Q: What does ωB97M-V//ωB97X-D3(BJ) give for gaseous Cu(acac) (name: (acetylacetonato)copper) (remark: not checked against measurements)?
A: The EA (adiabatic) is 0.30 eV and the anion VDE is 0.70 eV.

Q: What does B2GP-PLYP-D3(BJ)//ωB97X-D3(BJ) give for gaseous Si(allyl)F3 (name: (allyl)trifluorosilane) (remark: not checked against measurements; the ion is at best metastable)?
A: The EA (adiabatic) is -0.85 eV and the anion VDE is 2.51 eV.

Q: What does PBE0-D3(BJ)//ωB97X-D3(BJ) give for gaseous SF3Cl (name: chlorotrifluorosulfur) (remark: this method's mean absolute error is over its lab check's limit)?
A: The EA (adiabatic) is 2.38 eV.

Task: estimate the PBE0-D3(BJ)//ωB97X-D3(BJ) result for gaseous SiF3(NHtBu) (name: (tert-butylamino)trifluorosilane) (remark: not checked against measurements; the ion is at best metastable; a dipole-bound anion wouldn't show in this basis).
Answer: EA (adiabatic) -0.73 eV

Q: What does B2GP-PLYP-D3(BJ)//ωB97X-D3(BJ) give for gaseous TiCpH (name: (cyclopentadienyl)hydridotitanium) (remark: not checked against measurements; a ground state's spin is unsure; more diffuse functions might bind the anion more)?
A: The EA (adiabatic) is 0.21 eV and the anion VDE is 0.22 eV.

Q: What does ωB97M-V//ωB97X-D3(BJ) give for gaseous NEt2 (name: diethylaminyl radical)?
A: The EA (adiabatic) is 0.66 eV.

Task: estimate the B2GP-PLYP-D3(BJ)//ωB97X-D3(BJ) result for gaseous N(OH) (name: hydroxonitrogen) (remark: not checked against measurements; more diffuse functions might bind the anion more; the ion is at best metastable).
Answer: EA (adiabatic) -0.24 eV and anion VDE -0.04 eV

Q: What does PBE0-D3(BJ)//ωB97X-D3(BJ) give for gaseous Pt(PMe3) (name: (trimethylphosphine)platinum) (remark: not checked against measurements; more diffuse functions might bind the anion more)?
A: The EA (adiabatic) is 0.25 eV and the anion VDE is 0.31 eV.

Task: estimate the PBE0-D3(BJ)//ωB97X-D3(BJ) result for gaseous ZrCp(NMe2)3 (name: (cyclopentadienyl)tris(dimethylamido)zirconium) (remark: not checked against measurements; the ion is at best metastable).
Answer: EA (adiabatic) -0.15 eV and anion VDE 0.39 eV

Q: What does ωB97M-V//ωB97X-D3(BJ) give for gaseous TiF2(NH2) (name: amidodifluorotitanium) (remark: not checked against measurements; a ground state's spin is unsure; spin-contaminated)?
A: The EA (adiabatic) is 0.53 eV and the anion VDE is 0.95 eV.

Task: estimate the CCSD(T)//ωB97X-D3(BJ) result for gaseous InH3(PMe3) (name: trihydrido(trimethylphosphine)indium) (remark: not checked against measurements; the ion is at best metastable; a dipole-bound anion wouldn't show in this basis).
Answer: adiabatic EA (anion relaxes to weakly associated fragments) -0.04 eV

Q: What does B2GP-PLYP-D3(BJ)//ωB97X-D3(BJ) give for gaseous Ti(NH2)(NMe2) (name: amido(dimethylamido)titanium) (remark: not checked against measurements; a structure keeps a stray imaginary mode; spin-contaminated)?
A: The EA (adiabatic) is 0.22 eV.

Q: What does ωB97M-V//ωB97X-D3(BJ) give for gaseous HfPh(OMe)3 (name: trimethoxo(phenyl)hafnium) (remark: not checked against measurements; the ion is at best metastable)?
A: The EA (adiabatic) is -0.46 eV and the anion VDE is 0.71 eV.

Q: What does CCSD(T)//ωB97X-D3(BJ) give for gaseous pyrazine (remark: more diffuse functions might bind the anion more; the ion is at best metastable)?
A: The EA (adiabatic) is -0.01 eV.

Q: What does PBE0-D3(BJ)//ωB97X-D3(BJ) give for gaseous Co(O)H2 (name: dihydridooxocobalt) (remark: not checked against measurements; a species has a lower, rearranged form; a ground state's spin is unsure; the neutral has a lower form)?
A: The EA (adiabatic) is 2.59 eV.

Q: What does B2GP-PLYP-D3(BJ)//ωB97X-D3(BJ) give for gaseous C2F5CH=CH2 (name: 3,3,4,4,4-pentafluoro-1-butene) (remark: not checked against measurements; the ion is at best metastable; a dipole-bound anion wouldn't show in this basis)?
A: The adiabatic electron affinity with substantial bond lengthening in the anion is -0.18 eV.